- La$_2$Ru$_3$Ge$_5$ (space group No. 72), n-type carriers: HSE06+SOC thermopower S with 1e+18 carriers/cm³ at 600 K 9 uV/K, thermopower S with 1e+19 carriers/cm³ at 600 K 8 uV/K, thermopower S with 1e+20 carriers/cm³ at 600 K -1 uV/K, thermopower S with 1e+21 carriers/cm³ at 600 K -30 uV/K
- TlVO2(SO4)·3H2O (space group P21), holes: HSE06+SOC (remark: The holes are so heavy that they may hop rather than move in bands, which the calculation assumes) thermopower S with 1e+18 carriers/cm³ at 600 K 802 uV/K, thermopower S with 1e+19 carriers/cm³ at 600 K 604 uV/K, thermopower S with 1e+20 carriers/cm³ at 600 K 405 uV/K, thermopower S with 1e+21 carriers/cm³ at 600 K 202 uV/K
- C8H5N4NaO4 (space group P-1), holes: HSE06+SOC (remark: The holes are so heavy that they may hop rather than move in bands, which the calculation assumes) thermopower S with 1e+18 carriers/cm³ at 600 K 798 uV/K, thermopower S with 1e+19 carriers/cm³ at 600 K 600 uV/K, thermopower S with 1e+20 carriers/cm³ at 600 K 401 uV/K, thermopower S with 1e+21 carriers/cm³ at 600 K 195 uV/K
- ScInS$_3$ (space group No. 11), n-type carriers: HSE06+SOC thermopower S with 1e+18 carriers/cm³ at 600 K -683 uV/K, thermopower S with 1e+19 carriers/cm³ at 600 K -485 uV/K, thermopower S with 1e+20 carriers/cm³ at 600 K -291 uV/K, thermopower S with 1e+21 carriers/cm³ at 600 K -120 uV/K
- SrGaAlSe4 (space group P4/nbm), holes: r²SCAN+SOC thermopower S with 1e+18 carriers/cm³ at 600 K 698 uV/K, thermopower S with 1e+19 carriers/cm³ at 600 K 500 uV/K, thermopower S with 1e+20 carriers/cm³ at 600 K 302 uV/K, thermopower S with 1e+21 carriers/cm³ at 600 K 114 uV/K
- YbHgSn (space group No. 186), holes in the valence band: r²SCAN+SOC (remark: The undoped crystal's own electrons and holes change the coefficient by 10 μV/K or more up to 10²¹ per cm³ at 300 K, up to 10²¹ at 600 K and up to 10²¹ at 900 K, and the second set's often at heavier doping and lower temperature too. Those values, of which some even have their sign reversed, hang on the overlap, and on giving electrons and holes the same relaxation time. r2SCAN can close a real gap) thermopower S with 1e+18 carriers/cm³ at 600 K -70 uV/K, thermopower S with 1e+19 carriers/cm³ at 600 K -70 uV/K, thermopower S with 1e+20 carriers/cm³ at 600 K -71 uV/K, thermopower S with 1e+21 carriers/cm³ at 600 K -78 uV/K
- tetragonal tungstia (space group No. 130), n-type carriers: HSE06+SOC thermopower S with 1e+18 carriers/cm³ at 600 K -579 uV/K, thermopower S with 1e+19 carriers/cm³ at 600 K -380 uV/K, thermopower S with 1e+20 carriers/cm³ at 600 K -184 uV/K, thermopower S with 1e+21 carriers/cm³ at 600 K -33 uV/K
- GeTeSe (space group No. 71), n-type carriers: r²SCAN+SOC (remark: The undoped crystal's own electrons and holes change the coefficient by 10 μV/K or more up to 10²¹ per cm³ at 300 K, up to 10²¹ at 600 K and up to 10²¹ at 900 K, and the second set's often at heavier doping and lower temperature too. Those values, of which some even have their sign reversed, hang on the overlap, and on giving electrons and holes the same relaxation time. r2SCAN can close a real gap) thermopower S with 1e+18 carriers/cm³ at 600 K 6 uV/K, thermopower S with 1e+19 carriers/cm³ at 600 K 6 uV/K, thermopower S with 1e+20 carriers/cm³ at 600 K 3 uV/K, thermopower S with 1e+21 carriers/cm³ at 600 K -25 uV/K
- Zn$_2$GeSiN$_4$ (space group No. 82), holes in the valence band: HSE06+SOC thermopower S with 1e+18 carriers/cm³ at 600 K 829 uV/K, thermopower S with 1e+19 carriers/cm³ at 600 K 631 uV/K, thermopower S with 1e+20 carriers/cm³ at 600 K 433 uV/K, thermopower S with 1e+21 carriers/cm³ at 600 K 238 uV/K
- SbO(AsO$_4$) (space group No. 19), holes in the valence band: r²SCAN+SOC (remark: The holes are so heavy that they may hop rather than move in bands, which the calculation assumes) thermopower S with 1e+18 carriers/cm³ at 600 K 796 uV/K, thermopower S with 1e+19 carriers/cm³ at 600 K 597 uV/K, thermopower S with 1e+20 carriers/cm³ at 600 K 398 uV/K, thermopower S with 1e+21 carriers/cm³ at 600 K 195 uV/K
- ZrCuSiP (space group P4/nmm), electrons: HSE06+SOC thermopower S with 1e+18 carriers/cm³ at 600 K -11 uV/K, thermopower S with 1e+19 carriers/cm³ at 600 K -11 uV/K, thermopower S with 1e+20 carriers/cm³ at 600 K -11 uV/K, thermopower S with 1e+21 carriers/cm³ at 600 K -9 uV/K
- delafossite AgRhO2 (space group R-3m), electrons: HSE06+SOC thermopower S with 1e+18 carriers/cm³ at 600 K -658 uV/K, thermopower S with 1e+19 carriers/cm³ at 600 K -460 uV/K, thermopower S with 1e+20 carriers/cm³ at 600 K -266 uV/K, thermopower S with 1e+21 carriers/cm³ at 600 K -101 uV/K
- Pd3Bi2S2 (space group C2/m), electrons: r²SCAN+SOC (remark: The undoped crystal's own electrons and holes change the coefficient by 10 μV/K or more up to 10²¹ per cm³ at 300 K, up to 10²¹ at 600 K and up to 10²¹ at 900 K, and the second set's often at heavier doping and lower temperature too. Those values hang on the overlap, and on giving electrons and holes the same relaxation time. r2SCAN can close a real gap. HSE06 gives these bands no gap) thermopower S with 1e+18 carriers/cm³ at 600 K -12 uV/K, thermopower S with 1e+19 carriers/cm³ at 600 K -12 uV/K, thermopower S with 1e+20 carriers/cm³ at 600 K -11 uV/K, thermopower S with 1e+21 carriers/cm³ at 600 K -5 uV/K
- HfSn$_2$F$_8$ (space group No. 12), holes in the valence band: HSE06+SOC thermopower S with 1e+18 carriers/cm³ at 600 K 690 uV/K, thermopower S with 1e+19 carriers/cm³ at 600 K 492 uV/K, thermopower S with 1e+20 carriers/cm³ at 600 K 299 uV/K, thermopower S with 1e+21 carriers/cm³ at 600 K 137 uV/K
- cubic CsPbCl3 (space group Pm-3m), holes: HSE06+SOC thermopower S with 1e+18 carriers/cm³ at 600 K 360 uV/K, thermopower S with 1e+19 carriers/cm³ at 600 K 177 uV/K, thermopower S with 1e+20 carriers/cm³ at 600 K 60 uV/K
- NbSe$_2$Cl$_2$ (space group No. 2), n-type carriers: HSE06+SOC thermopower S with 1e+18 carriers/cm³ at 600 K -725 uV/K, thermopower S with 1e+19 carriers/cm³ at 600 K -527 uV/K, thermopower S with 1e+20 carriers/cm³ at 600 K -328 uV/K, thermopower S with 1e+21 carriers/cm³ at 600 K -131 uV/K